DFT results

[LAK on r2SCAN geometries] low-density amorphous structure of InGaZnO4 at 5.53 grams per cubic centimetre, In atom (neighbours O at 2.03, 2.11, 2.21, 2.24 and 2.27 Å; nearest metal Ga at 2.91 Å; 4.86 Å from the defect) at an O vacancy (charge +1; the missing O was bonded to 1 In, 1 Ga and 1 Zn; nearest metals In at 2.3 Å, Zn at 2.3 Å, Ga at 2.6 Å, Zn at 3.2 Å and Zn at 3.4 Å) (remark: a learned potential made the glass; it may ionize in a larger cell): s contribution to the local spin moment in the PAW sphere = 0.003 electrons, n_p↑ − n_p↓ within the atomic PAW sphere = 0.001 electrons, d-projected spin population within the atomic PAW sphere = 0.000 electrons